* (110) vacancy-ordered double perovskite Rb2PdBr6 surface in Fm-3m, #225, 10.9 Å film: PBEsol specific surface energy 0.11 J m⁻²
* NbPt3Al2 in P4/mmm, #123: MACE-MPA-0 (machine-learned potential) elastic stiffness c44 97.76 GPa, Poisson's ratio from the Hill-averaged bulk and shear moduli 0.343, polycrystalline P-wave velocity 4.742 km/s, shear sound speed (polycrystalline) 2.320 km/s, Debye temperature (elastic) 314.5 K
* SnGe5C2 in Pmm2, #25: HSE06 calculated bandgap 0.00 eV
* Pb6SnS3Se4 in P1, #1, neutral S-on-Pb antisite (SPb) (site 1 of 6), 28-atom cell, from the pure elements: MS-PBEl (remark: doubtful: it includes the strain energy of another functional's geometry) formation enthalpy 2.19 eV
* SnGe3Si12 in P1, #1: HSE06 (remark: doubtful: the cell isn't fully relaxed) calculated largest eigenvalue gap in the neighborhood of the Fermi level 0.501 eV, calculated occupied-unoccupied gap 0.501 eV
* La2Cu4Ge3As in P4mm, #99, Bi substitutional on Ge (BiGe) (site 1 of 3), 1 in 9: r2SCAN+SOC mean density of states in a window of roughly ±0.4 eV centred on E_F 0.270 states/eV per atom
* Fe6CoNi3 in P4mm, #99: PBEsol enthalpy of formation 0.01 eV atom⁻¹
* ZnGaNO in Pca21, #29, P substitutional on N (PN), 1 in 8: r2SCAN+rVV10 ΔE_sub 1.80 eV